Simulation summary

formula & space group & case & measured & functional & remark & result \\
\hline
ReNa$_{2}$I$_{6}$ & #148 & - & - & PBE0@PBE & - & magnetic moment 0.33 μB/atom \\
LiC6 & P6/mmm & (10-10) surface, 7.5 Å film & - & DFT-PBE & doubtful: it includes the strain energy of another functional's geometry & surface energy 3.78 J/m^2 \\
Y2CaSe4 & Fd-3m & - & - & DFT (r2SCAN) & doubtful: it includes the strain energy of another functional's geometry & enthalpy of formation -2.19 eV atom⁻¹ \\
Bi$_{3}$Ca$_{2}$K$_{5}$ & #139 & - & - & DFT-PBE & - & calculated energy band gap 0.00 eV \\
Li$_{3}$As & #191 & neutral vacant lithium site (Va$_{Li}$) (2-fold site), simulation box of 32 atoms & - & PBE+D3(BJ) & doubtful: the moment doesn't fit the electron count, so bands are partly filled on this k-mesh & total magnetic moment per cell 0.647 μB; max. atomic spin moment m$_{s}$ 0.089 μB \\
ordered Sn$_{0.25}$Si$_{0.75}$ & #42 & - & - & DFT-PBE & - & isotropic shear modulus μ (Hill approximation) 36.82 GPa; E$_{VRH}$ 92.54 GPa; Poisson's ratio (Voigt–Reuss–Hill average) 0.257; Vickers hardness (empirical model) 5.560 GPa; longitudinal acoustic velocity (polycrystalline average) 5.814 km/s; isotropic aggregate V$_{S}$ 3.326 km/s \\
NbHf$_{2}$AlO$_{8}$ & #82 & - & - & DFT (r2SCAN) & - & mean atomic volume 10.4 Å³ per atom \\
HfSnO4 & I41md & neutral Hf-on-Sn antisite, 24-atom cell & - & DFT (LDA) & - & calculated largest gap near E$_{F}$ 2.348 eV; calculated electronic gap between occupied and empty levels 2.348 eV \\
wolframite-type ScNbO4 & P2/c & - & - & MACE-MPA-0 (machine-learned potential) & - & mean atomic volume 12.1 Å³ per atom \\
Al2InGaP4 & P-42m & - & - & rSCAN & - & hole effective mass (harmonic mean over directions) 0.300 m0 \\
YSc2N3 & - & (110) film, about 9 Å thick ({100} on the underlying cubic axes), with Al for the outermost Y & - & DFT-PBE & - & valence band maximum below the vacuum level 4.06 eV \\
ordered GeS$_{0.5}$Se$_{0.5}$ & #26 & two-dimensional crystal, 3-layer-thick film & - & rVV10 & - & cleavage energy 0.52 J/m^2 \\
Ta$_{2}$O$_{5}$ & #65 & nitrogen substituting for oxygen (N$_{O}$) (site 3 of 3), x_N = 10% & - & HSE06@PBE & - & calculated electronic gap between occupied and empty levels 2.416 eV; total magnetic moment per cell 1 μB; max. atomic spin moment m$_{s}$ 0.245 μB \\
In5P4As & R3m & (11-20) surface, 6.4 Å film & - & DFT (r2SCAN) & - & surface energy 0.72 J/m^2 \\
cubic SrTiO3 & Pm-3m & - & a = 3.905 Å & DFT-PBE & - & unit-cell parameter a 3.933 angstrom \\
Ti$_{2}$HfN$_{3}$ & #164 & (10$\bar{1}$0) surface, film 7.9 angstroms in thickness & - & DFT-PBEsol & - & surface energy 2.91 J/m^2 \\